Simulation summary

crystal & space group & system & theory & remark & result \\
\hline
PdNiSn2 & P4mm & - & SevenNet-l3i5 (machine-learned potential) & without LO-TO splitting & maximum zone-center phonon frequency (no LO-TO splitting) 215 cm⁻¹ \\
MnVSe$_3$ & P2$_1$/m & (001) in-plane biaxial strain of +2.25% & r2SCAN+rVV10 & - & longest Mn–X distance (X = first-shell neighbor) 2.604 Å; lattice strain Δd/d$_0$ of the (001) planes -1.152 % \\
MgCdHgTe3 & C2221 & - & r2SCAN+D4 & doubtful: it includes the strain energy of another functional's geometry & ΔH$_f$ -0.58 eV atom⁻¹ \\
MnCo$_5$Tl$_6$ & Cmmm & - & PBEsol & - & average volume per atom 16.2 Å3/atom \\
PN$_2$Cl$_5$ & P1 & - & GW (G0W0@HSE06) & - & calculated minimum direct band gap 7.052 eV \\
LaZr2Si & Cmcm & - & r2SCAN & - & calculated density 5.837 g/cm^3; mean nearest-neighbor separation 3.003 Å; unit cell dimension a 4.306 Å; cell parameter along the b axis 21.43 Å; lattice parameter c 4.309 Å; mean distance between the silicon site and the 9 closest atoms 3.101 Å \\
KLiMnO2 & C2/m & spins alternating (010) planes & HISS & - & highest spin moment of any atom 4.214 μB; total energy relative to the ferromagnetically initialized calculation -0.64 meV per Mn atom \\
FrKLaAgCl$_6$ & F$\bar{4}$3m & - & TM & - & ΔH$_f$ -1.91 eV atom⁻¹ \\